Calculated properties

Formula & Symmetry & Case & Method & Remark & Surface energy [J/m2] & experiment \\
\hline
ordered In$_{0.2}$Ga$_{0.8}$Sb & R3m, rhombohedral & (11$\bar{2}$0)-oriented surface, 8.8 Å film & PBEsol & - & 0.50 & - \\
FeCo$_{4}$ & C2/m, monoclinic & (100)-oriented surface, 7.1 Å film & PBEsol & - & 2.90 & - \\
ordered Ge$_{0.5}$Si$_{0.5}$O$_{2}$ & P2$_{1}$/c, monoclinic & (010)-oriented surface, 8.7 Å film & r²SCAN & doubtful: it includes the strain energy of another functional's geometry & 1.29 & - \\
In$_{2}$CS & P3m1, trigonal & (11$\bar{2}$0)-oriented surface, 3.8 Å film & PBEsol & - & 0.70 & - \\
Ba$_{2}$LaTaO$_{6}$ & C2/m, monoclinic & (010)-oriented surface, 9.1 Å film & SevenNet-l3i5 (machine-learned potential) & - & 1.04 & - \\
Cu$_{3}$Ni & Pm$\bar{3}$m, cubic & (111)-oriented surface, 6.1 Å film & PET-OMat-S (machine-learned potential) & - & 1.62 & - \\
ZrGeO$_{4}$ & Cmmm, orthorhombic & (010)-oriented surface, 13.5 Å film & PBE & - & 0.90 & - \\
α-ZrSi & - & (001)-oriented surface, 5.3 Å film & LDA & doubtful: it includes the strain energy of another functional's geometry & 2.59 & - \\
TiNiSi-type MnCoSi & - & (010)-oriented surface, 3.6 Å film & PBEsol & - & 2.51 & - \\
TiNiGeV & Pmn2$_{1}$, orthorhombic & (100)-oriented surface, 6.3 Å film & optB86b-vdW & doubtful: it includes the strain energy of another functional's geometry & 2.02 & - \\
HfO2 & P42/nmc & (100) surface, 7.0 Å film & PET-OMat-S (machine-learned potential) & - & 0.97 & - \\
ordered InP$_{0.5}$As$_{0.5}$ & P3m1, trigonal & (11$\bar{2}$0)-oriented surface, 4.2 Å film & PET-OMat-S (machine-learned potential) & - & 0.39 & - \\
B1 InN & - & (001)-oriented surface, 9.3 Å film & LDA (VWN) & doubtful: it includes the strain energy of another functional's geometry & 1.10 & - \\
HfNi$_{2}$Si$_{2}$ & I4/mmm, tetragonal & (100)-oriented surface, 7.5 Å film & revPBE & - & 2.25 & - \\
Al$_{3}$PAs$_{2}$ & I$\bar{4}$m2, tetragonal & (100)-oriented surface, 6.0 Å film & PET-OMAD-S (machine-learned potential) & - & 0.89 & - \\
PtGe$_{2}$ & Pnnm, orthorhombic & (010)-oriented surface, 9.3 Å film & PBEsol & - & 1.34 & - \\
RuNiGe$_{2}$ & P2$_{1}$, monoclinic & (100)-oriented surface, 4.8 Å film & PBE & - & 1.33 & - \\
γ-CuTi-type ZrAg & - & (110)-oriented surface, 4.9 Å film & LDA & doubtful: it includes the strain energy of another functional's geometry & 1.69 & - \\
InScO$_{3}$ & R3c, rhombohedral & (11$\bar{2}$0)-oriented surface, 10.8 Å film & PBE & doubtful: it includes the strain energy of another functional's geometry & 1.26 & - \\
fcc Pt & - & (001)-oriented surface, 7.8 Å film & PBEsol & doubtful: it includes the strain energy of another functional's geometry & 2.23 & Pt (Fm-3m): mean surface energy = 2.28 J/m² (solid at melting point) \\
Ta$_{2}$O$_{5}$ & Cmmm, orthorhombic & (010)-oriented surface, 19.7 Å film & PBE & - & 0.60 & - \\
hcp Co & P63/mmc & (0001) surface, 6.0 Å film & MEAM (force field) & - & 2.10 & Co (β (HCP), P63/mmc): mean surface energy = 2.1 J/m² \\
orthorhombic ZnGeN$_{2}$ & Pna2$_{1}$, orthorhombic & (100)-oriented surface, 8.2 Å film & PET-OMAD-S (machine-learned potential) & - & 1.67 & - \\
β-Sn & I4$_{1}$/amd, tetragonal & (100)-oriented surface, 8.7 Å film & LDA & doubtful: it includes the strain energy of another functional's geometry & 0.58 & Sn (I41/amd): mean surface energy = 0.68 J/m² (polycrystal) \\
Be$_{3}$Ni & I4/mmm, tetragonal & (100)-oriented surface, 4.7 Å film & PET-OMat-S (machine-learned potential) & - & 2.29 & - \\
Sc$_{3}$CoC$_{4}$ & Immm, orthorhombic & (010)-oriented surface, 10.7 Å film & PBEsol & - & 2.65 & - \\
ordered PbSe$_{0.5}$S$_{0.5}$ & P4/mmm, tetragonal & (110)-oriented surface, 12.2 Å film & LDA & doubtful: it includes the strain energy of another functional's geometry & 0.29 & - \\
CsGeBr$_{2}$Cl & Cm, monoclinic & (010)-oriented surface, 16.0 Å film & PBE+D3(BJ) & - & 0.24 & - \\
W3Mo2 & Fmmm & (010) surface, 6.7 Å film & PET-OMAD-S (machine-learned potential) & - & 3.35 & - \\
AgCuSn & I4/mmm & (100) surface, 4.1 Å film & LDA & doubtful: it includes the strain energy of another functional's geometry & 1.23 & - \\
ordered Ga$_{0.4}$Al$_{0.6}$P$_{0.4}$As$_{0.6}$ & Imm2, orthorhombic & (100)-oriented surface, 8.0 Å film & PBE & - & 0.72 & - \\
L12 Mg$_{3}$Sn & - & (111)-oriented surface, 10.3 Å film & PET-OMAD-S (machine-learned potential) & - & 0.56 & - \\